Simulation summary

- SrAu2SnS4 [I222]: AM05 formation energy per atom -0.7 eV per atom